| formula | symmetry | system | functional | remark | result |
|---|---|---|---|---|---|
| cubic CoCu₂ | Fm3̄m | - | PET-OMat-S (machine-learned potential) | - | lowest optical phonon at the zone centre (negative if imaginary) 169.2 cm⁻¹ |
| monoclinic ZnNi₄O₇ | C2/c | - | r2SCAN | - | largest spin moment on one atom 1.780 μB |
| Al3P2As | P3m1 | - | r2SCAN+D3(BJ) | - | volume 21 Å³ per atom |
| rhombohedral ScZnAlO₄ | R3m | - | rigid-ion Morse (force field) | - | lowest optical phonon at the zone centre (negative if imaginary) 129.9 cm⁻¹ |
| CoNbS₄ | - | sheet | HSE06 | doubtful: the step to a band edge, which was taken from another method's bands, may not hold here | ionization potential 6.1 eV |
| gamma''-FeN | - | under biaxial strain of -1.2% in the (001) plane | PET-MAD-S 1.6 (machine-learned potential) | - | lowest optical phonon at the zone centre (negative if imaginary) 671.0 cm⁻¹ |
| tetragonal ordered Ba₀.₅Ca₀.₅SnO₃ | P4/mmm | under biaxial strain of -1.6% in the (001) plane | LDA | - | volume 13 Å³ per atom |
| hexagonal LaAu₂ | P6/mmm | - | PBEsol | - | theoretical band gap 0.0 eV |
| rhombohedral CdSiN₂ | R3m | fixed ZnSiN₂ cell | PBE | without LO-TO splitting | top optical phonon 1197 cm⁻¹ |
| Pb2RuSnO6 | I4/m | - | PBEsol | - | density 9.436 g/cm³; mean distance to the nearest neighbour 2.114 Å; lattice constant a 5.603 Å; lattice constant c 8.187 Å; mean distance from the Pb site to its 8 nearest neighbours 2.684 Å |
| GaAlAs2 | Cm | - | r2SCAN | - | energy relative to the Cm order -0.501 meV/atom |
| zincblende Si₀.₅Ge₀.₅ | - | uniaxial strain ∥ [111]: -2% | PBEsol | - | lowest optical phonon at the zone centre (negative if imaginary) 412.3 cm⁻¹ |
| monoclinic AgCu₇O₄ | C2/m | +4.5% biaxial (001) strain at constant perpendicular cell length | PBEsol | - | mean electron mass 1.31 electron masses |
| α-Co | P6₃/mmc | under biaxial strain of -2% in the (0001) plane | PBEsol | doubtful | mean Fermi velocity 3.474 10⁵ m/s; energy relative to the unstrained cell 14.40 meV/atom |
| TaRe2 | I4/mmm | - | PBE | - | lowest optical phonon at the zone centre (negative if imaginary) 122.6 cm⁻¹ |
| orthorhombic Ge₂NF | Pmn2₁ | - | PBE | - | mean electron mass 0.27 electron masses |